Simulation summary

Q: What does r2SCAN+rVV10 give for GaN(10-10), with one NH2 on each top Ga and one H on each top N, after replacing 2.0 NH2 per nm² by Br (0.99 nm² cell)?
A: The shift of the vacuum level from the unmodified surface (against the potential deep in the slab) is 0.86 eV.

Task: estimate the r2SCAN+rVV10 result for the H-covered 4H-SiC(0001) face (H:Si = 1:1 in the top layer) after 1.0 H per nm² are replaced by I (cell area 0.98 nm²) (remark: on the hexagonally stacked one of this polytype's two terraces; this method missed its lab check on level shifts).
Answer: shift of the vacuum level from the unmodified surface (against the potential deep in the slab) 0.13 eV

Q: What does rev-vdW-DF2//r2SCAN+rVV10 give for Si0.5Ge0.5(100)-(2×1) precovered with 1 ML Cl (one per dimer atom), after adsorptive uptake of 6.5 O/nm² (cell area 1.23 nm²) (remark: a rebuilt layer, which a real surface needn't reach; one random arrangement of the alloy; r2SCAN+rVV10 missed its lab check on level shifts)?
A: The shift of the vacuum level from the unmodified surface (against the potential deep in the slab) is -0.57 eV.

Q: What does r2SCAN+rVV10 give for β-Si3N4(0001) (6.0 OH/nm², 6.0 NH/nm²) after uptake of 0.7 HCl/nm² (cell area 1.50 nm²) (remark: the starting surface has a lower form)?
A: The shift of the vacuum level from the unmodified surface (against the potential deep in the slab) is 0.43 eV.

Task: estimate the HSE06//r2SCAN+rVV10 result for initially clean m-ZrO2(001) with 16.8 HF/nm² adsorbed (rearranged structure) (cell area 1.07 nm²) (remark: a rebuilt layer, which a real surface needn't reach).
Answer: shift of the vacuum level from the unmodified surface (against the potential deep in the slab) -0.07 eV

Q: What does rev-vdW-DF2//r2SCAN+rVV10 give for initially adsorbate-free Si(111)-(2×2) with adatoms and rest atoms, bearing 3.9 adsorbed HCl per nm² (cell area 1.53 nm²) (remark: a rebuilt layer, which a real surface needn't reach; r2SCAN+rVV10 missed its lab check on level shifts)?
A: The shift of the vacuum level from the unmodified surface (against the potential deep in the slab) is 0.36 eV.

Task: estimate the rev-vdW-DF2//r2SCAN+rVV10 result for HBr-dosed m-HfO2(-111), initially clean, at an uptake of 5.3 HBr nm⁻² (cell area 1.31 nm²) (remark: a rebuilt layer, which a real surface needn't reach).
Answer: shift of the vacuum level from the unmodified surface (against the potential deep in the slab) 0.80 eV

Q: What does r2SCAN+rVV10 give for the HF/α-Al2O3(1-102) adsorption system (8.2 molecules nm⁻², initially clean surface) (cell area 1.22 nm²)?
A: The shift of the vacuum level from the unmodified surface (against the potential deep in the slab) is 2.50 eV.

Q: What does r2SCAN+rVV10 give for restructured a-SiO2 terminated by free OH after adsorption of 2.8 HF molecules per nm² (cell area 1.45 nm²) (remark: a rebuilt layer, which a real surface needn't reach; one patch of a glass that a learned potential made)?
A: The shift of the vacuum level from the unmodified surface (against the potential deep in the slab) is 0.38 eV.

Task: estimate the r2SCAN+rVV10 result for Br-covered GaAs(110) at a coverage of 1.5 Br atoms/nm², starting from the clean surface (cell area 1.35 nm²) (remark: this method missed its lab check on level shifts).
Answer: shift of the vacuum level from the unmodified surface (against the potential deep in the slab) 0.38 eV

Task: estimate the r2SCAN+rVV10 result for initially bare monoclinic WO3(001), after adsorbing 0.9 HBr per nm² (1.08 nm² cell).
Answer: shift of the vacuum level from the unmodified surface (against the potential deep in the slab) 0.19 eV